r²SCAN+rVV10 run on Rb2PaTaSe6 (P21/c) finished: ρ_calc = 5.91 g/cc, energy relative to competing phases = 19 meV/atom, cohesive energy per atom = 4.62 eV per atom